Formula, Space group, System, Functional, Remark, Result
MgZn2Te3, Cmc21, "neutral Zn vacancy (site 1 of 2), 24-atom cell", RS-DDH, "doubtful: a hybrid seldom loses a moment, so this one has probably kept a false state from its start", theoretical widest gap near the Fermi level 1.946 eV; theoretical gap between filled and empty levels 0.000 eV; net spin moment of the cell 0.000 μB; largest spin moment on one atom 0.020 μB
ZrNb2CN2, P-3m1, "Ta substituting for Zr, 1 in 4", r²SCAN+rVV10, -, density of states within about 0.4 eV of the Fermi level 0.391 states/eV per atom